DFT results

* bare (100) face of TiN, full inhibitor layer of benzaldehyde (bound by benzaldehyde → benzaldehyde*), 1.78 nm² cell, 2.2 molecules per nm²: r2SCAN+rVV10 (remark: some of the full layer's molecules are radicals) surface work function 3.71 eV
* bare Ru(10-10), inhibitor layer of aniline (bound by aniline → C6H6N* + ½ H2), 0.92 nm² cell, 1.1 molecules per nm²: r2SCAN+rVV10 (remark: this form may be reached only by further steps) surface work function 3.82 eV
* clean distorted cubic-phase TaN(100), full inhibitor layer of bis(dimethylamino)dimethylsilane (bound by SiMe2(NMe2)2 → SiC4H12N* + C2H6N*), 1.54 nm² cell, 1.3 molecules per nm²: r2SCAN+rVV10 (remark: its electronic state is in doubt) surface work function 2.20 eV
* bare W(110), inhibitor layer of (tert-butyl)(dimethylamino)dimethylsilane (bound by SiMe2(tBu)(NMe2) → SiC8H20N* + ½ H2), 1.48 nm² cell, 0.7 molecules per nm²: r2SCAN+rVV10 (remark: its electronic state is in doubt) surface work function 3.79 eV